compound	symmetry	case	functional	remark	E_sol (no ZPE) [eV]	ZPE-corrected solution energy [eV]
RuAl	Pm-3m	H trapped at a vacancy of Al, H next to 1 Ru and 1 Al, one Ru atom moved from its own site to a site of Al, including the vacancy's formation, H taken from H2 gas, removed Al referred to the pure element	r2SCAN meta-GGA	not checked against measurements	3.66	3.71